Computed values

Compound & Symmetry & Case & Functional & Remark & Result \\
\hline
BaSc2S4O12 & P-1 & on the lattice of BaSc2Se4O12 & PBEsol & - & hole effective mass (harmonic mean over directions) 1.783 m₀ \\
massicot (PbO) & - & at 2 GPa & LDA & - & hole effective mass (harmonic mean over directions) 1.985 m₀ \\
AgScBaTe3 & #63 & - & rVV10 & doubtful: the gap is so narrow that the bands may be inverted & hole effective mass (harmonic mean over directions) 0.244 m₀ \\
TaCs3Se4 & #121 & at 1.5 GPa & r²SCAN & - & hole effective mass (harmonic mean over directions) 2.072 m₀ \\
Zr3Si5C8 & #156 & - & r²SCAN & - & hole effective mass (harmonic mean over directions) 0.229 m₀ \\
Rb2CdGeSe4 & I-4 & on the lattice of K2CdGeSe4 & r²SCAN & - & hole effective mass (harmonic mean over directions) 0.748 m₀; median optical excitation energy 5.692 eV \\
GaSc5N6 & #12 & (001) plane strained biaxially by +2% & SCAN & - & hole effective mass (harmonic mean over directions) 0.418 m₀ \\
RbPH & #1 & - & BEEF-vdW & - & hole effective mass (harmonic mean over directions) 2.572 m₀ \\